Simulation summary

compound; space group; system; method; remark; result
bare InAs(111)B-(2×2); -; reaction In(CH3)3(g) → In(CH3)2* + CH3* (dissociative adsorption) at two atoms of one trimer (bare As and bare As), 1.92 nm² slab cell; rev-vdW-DF2//r2SCAN+rVV10; "r2SCAN+rVV10 missed its lab check on barriers; other bonds change too"; reverse barrier 0.85 eV
non-crystalline GeO2; -; reaction Ge-O + NH3 → Ge-NH2 + H-O of one molecule with one Ge-O bond, one site picked for a low-lying product, d(Ge–O) = 1.76 Å, ∠Ge–O–Ge = 142°, attacked Ge bound to 4 O, leaving O to 2 Ge; PBE0-D3(BJ) on r2SCAN+rVV10 geometries; "not checked against measurements; a learned potential made the glass"; energy of the molecule beside the bond before it reacts (relative to the free gas and the empty glass) -0.52 eV
gas-phase oxidative addition Ir(EtCp)(CO) + CH3OH → IrH(CH3O)(EtCp)(CO); -; -; ωB97X-D3(BJ); -; "O-H distance (broken bond, in the product) 2.47 Å; O-H Mayer bond order (broken bond, in the product) 0.00; Ir-O distance (new bond in the product) 2.01 Å; Ir-O Mayer bond order (new bond in the product) 0.66; Ir-H distance (new bond in the product) 1.58 Å; Ir-H Mayer bond order (new bond in the product) 0.88"
pristine GaAs (110) facet; -; "Ti atom (in Cl3Ti; bonded to 3 Cl, and to As of the surface) of the adsorbed product of the step TiCl4 → TiCl3* + Cl*, adsorbed at a surface density of 0.74 × 10¹⁴ per cm²"; HSE06 ΔSCF on r2SCAN+rVV10 geometries; "not checked against measurements; the product may have lower forms; less sure, as electrons probably drifted into a level that the hole pulls down; less sure for a transition metal in a compound"; core-level Ti 2p3/2 binding-energy shift (relative to Ti bonded to 4 Cl in gaseous TiCl4) -3.53 eV
the gas-phase ligand exchange Ir(hfac)(CO)2 + Al(CH3)3 → Ir(CH3)(CO)2 + Al(hfac)(CH3)2; -; hfac: hexafluoroacetylacetonate; ωB97X-D3(BJ); -; "reaction entropy at 298 K and 1 bar 12.9 J/(mol K); zero-point contribution to the reaction enthalpy 0.1 kJ/mol"
NNb; Fm-3m; under uniaxial compression along [100], all other stress components relaxed; r²SCAN; in r2SCAN the structure is unstable, or nearly so, even before it's strained; "strain energy (at 0.8% compressive strain) 1.5 meV/atom; strain energy (at 2% compressive strain) 9.4 meV/atom; strain energy (at 4% compressive strain) 39.6 meV/atom; strain energy (at 6% compressive strain) 97.0 meV/atom; strain energy (at 8% compressive strain) 187.8 meV/atom; strain energy (at 10% compressive strain) 319.4 meV/atom"
Sc(Me-amd)Cp2 adsorbed on Al/Sc-terminated Al3Sc(111) precovered with 2.0 Me-amd per nm²; -; 2.03 nm² cell, Me-amd: N,N'-dimethylacetamidinate; r2SCAN+rVV10//rev-vdW-DF2; the same calculation in rev-vdW-DF2 missed its lab check on clean surfaces; adsorption energy (negative if bound) -0.91 eV
(Sr, W) co-doped monoclinic ZrO2 (P21/c) with 3.12% Sr and 3.12% W on the cation sites; -; zero stress, one Zr30SrWO64 special quasirandom structure (SQS); r²SCAN; not checked against measurements; energy relative to the polar Pca21 phase -39.6 meV per formula unit
pristine Al(111) after an uptake of 4.8 Cl atoms nm⁻²; -; recoil ejection of AlCl from the surface, kick along the outward normal to the group fragment of 1 Al and 1 Cl as a whole, which has 3 Al-Cl bonds to the surface and whose Al lies 2.08 Å below the highest atom, 0.83 nm² cell at 0 K, one trajectory after a recoil of 6.75 eV, the departing fragment being the kicked atoms with any ligands that hung on them, less any that have broken away; r2SCAN molecular dynamics; -; "force pulling the departing fragment back (at 12.98 fs) 4.07 eV/Å; force pulling the departing fragment back (at 25.93 fs) 4.77 eV/Å; force pulling the departing fragment back (at 45.68 fs) 4.91 eV/Å; force pulling the departing fragment back (at 207.19 fs) 0.38 eV/Å; force pulling the departing fragment back (at 225.35 fs) 3.63 eV/Å; force pulling the departing fragment back (at 275.06 fs) -0.69 eV/Å"
AlIr; Pm-3m; W randomly substituted for Ir, defect-to-lattice-site ratio 2.8:100, corresponding to 6% of the iridium positions; PBEsol; -; "density 13.5 g/cm³; volume change from the perfect crystal with as many sites (uncertain by 0.5 points or more) 0.6 %"
amorphous gallium zinc oxide with an atomic Ga:Zn ratio of 1:5; -; "Zn atom (bonded to 4 O; 3.51 Å from the defect) at an O vacancy (charge +2; the missing O was bonded to 1 Ga and 2 Zn; nearest metals Zn at 1.8 Å, Zn at 1.8 Å, Ga at 2.9 Å, Zn at 3.1 Å and Zn at 3.5 Å)"; LAK on r2SCAN geometries; "such values missed their lab check; a learned potential made the glass"; quadrupole coupling C_Q of ⁶⁷Zn -20.3 MHz
O3PbZr; Pbam; point defect Cu_i; r²SCAN; this charge state isn't settled; "Bader charge of the Cu atom (defect charge -3) -0.17 e; Bader charge of the Cu atom (defect charge -5) -0.12 e"
ordered Hf0.5Zr0.5O2; Pc; Al_Zr-Ta_Hf, polar orthorhombic phase, Hf and Zr in alternate (001) planes, charge -1, spin 1/2, about C1 symmetry, nucleus: O with 2 Zr at 2.03 to 2.17 Å and 1 Hf at 2.11 Å, 3.58 Å from the atom with the most spin; PBEsol on HSE06 geometries; -; "isotropic ¹⁷O hyperfine coupling a -6.68 MHz; axial ¹⁷O hyperfine coupling b (A∥ = a + 2b) -0.92 MHz; quadrupole coupling eQVzz/h of ¹⁷O 1.25 MHz; net spin on the atom (in its Voronoi cell) 0.012 electrons"
one H bound in an O vacancy of amorphous InGaSnZnO (atomic ratio In:Ga:Sn:Zn = 2:1:1:2); -; n-type limit (EF at the CBM), references ½O2 and ½H2; DD-PBE0; "a learned potential made the glass; not checked against measurements"; standard deviation over sites of the formation energy (charge +1) 0.49 eV
bare GaN(10-10); -; ordered monolayer of the carboxylic acid C5H10O2 (R-COOH → RCOO* + H*, R = butyl, H* on a surface anion), 3.04 molecules per nm², 1 per cell; rev-vdW-DF2; "this kind of calculation missed its lab check; such changes were mostly too negative"; change in work function on coating (the step in the vacuum level, with no band bending) -1.37 eV
bare m-ZrO2(001) surface; -; ordered monolayer of the sulfonic acid C12H26O3S (R-SO3H → RSO3* + H*, R = dodecyl, H* on a surface anion); r2SCAN+rVV10 on rev-vdW-DF2 geometries; "not checked against measurements; the surface may rebuild to a lower form; a small difference, which magnifies errors; at one density or more, includes a rearrangement of the surface"; reaction energy per added molecule (on going from 2.48 to 3.73 per nm², negative if favourable) -4.0 eV
HBr-modified α-MoO3(010) (3.1 molecules/nm² adsorbed on the bare surface); -; reaction HBr(g) → HBr(surface, split or whole), lateral cell area of 1.29 nm²; r2SCAN+rVV10; "not checked against measurements; a rebuilt layer, which a real surface needn't reach; the slab may be too thin"; "mean reaction energy (from zero up to this coverage) -0.43 eV; mean reaction energy (from 1.5 per nm² up to this coverage) -0.63 eV"
EtCp adsorbed on Al/Ru-terminated RuAl(110); -; -; rev-vdW-DF2; -; "shortest bond from adsorbate C to surface Ru 2.12 Å; shortest bond from adsorbate C to surface Al 2.41 Å; longest C-C bond length within the adsorbate 1.52 Å"
amorphous indium gallium oxide with an atomic In:Ga ratio of 1:1; -; "O atom (bonded to 3 In and 1 Ga; 3.28 Å from the defect) at an O vacancy (charge +2; the missing O was bonded to 3 In and 1 Ga; nearest metals In at 2.4 Å, In at 2.4 Å, Ga at 2.5 Å, In at 2.6 Å and Ga at 3.1 Å)"; LAK on r2SCAN geometries; "such values missed their lab check; a learned potential made the glass; includes a lasting rearrangement of the glass"; quadrupole coupling C_Q of ¹⁷O -3.11 MHz
bare Mo(110) slab; -; N atom (bonded to 2 C and Hf) of intact adsorbed Hf(NEtMe)4, adsorbed at a surface density of 0.65 × 10¹⁴ per cm²; r2SCAN ΔSCF on r2SCAN+rVV10 geometries; "its lab check passed, but had no case like this; the hole is probably overscreened in this small cell; a charge-transfer final state, so the main line may lie higher"; core-level N 1s binding energy (from the Fermi level, calibrated to one measured line) 398.16 eV
surface-bound SiH on the (100) facet of iridium; -; simulation cell of 1.19 nm² in the surface plane; r2SCAN+rVV10//rev-vdW-DF2; -; "mean formation energy per adsorbate (10.9 per nm², against SiH4(g) and H2(g)) -2.68 eV; mean formation energy per adsorbate (11.8 per nm², against SiH4(g) and H2(g)) -2.54 eV; mean formation energy per adsorbate (13.4 per nm², against SiH4(g) and H2(g)) -2.24 eV"
single Ni interstitial in a-C:H with 36% H content; -; Fermi level at the middle of the band gap; r2SCAN+rVV10 on r2SCAN geometries; "not checked against measurements; the glass is a bond-switching model"; most stable charge state 0.00 e
bixbyite In2O3; Ia-3; point defect Ir_In, S6-symmetry In site, charge +1, N↑ − N↓ = 1; HSE06; -; "distance from Ir to O (the 4 nearest O) 2.01 Å; stretching force constant between Ir and O (the 4 nearest O) 9.0 eV/Å²; distance from Ir to O (the 5th to 6th nearest O) 2.07 Å; stretching force constant between Ir and O (the 5th to 6th nearest O) 8.6 eV/Å²"
bare Ni(111); -; ordered monolayer of the alkyne C14H26 (R-C≡CH → RCC* + ½ H2, R = dodecyl), 3.85 molecules per nm², 1 per cell; BEEF-vdW on rev-vdW-DF2 geometries; "this kind of calculation missed its lab check; such changes were mostly too negative"; change in work function on coating -1.24 eV